a-InGaZnO₄ at a low density of 5.53 g/cm³, O atom (bonded to 1 In, 1 Ga and 1 Zn; 3.40 Å from the defect) at an O vacancy (charge 0; the missing O was bonded to 2 In, 1 Ga and 1 Zn; nearest metals Ga at 1.4 Å, Zn at 1.6 Å, In at 2.5 Å, In at 2.9 Å and Ga at 3.1 Å) | LAK on r2SCAN geometries (remark: such values missed their lab check; a learned potential made the glass) | ¹⁷O NMR quadrupolar coupling parameter C_Q: 5.19 MHz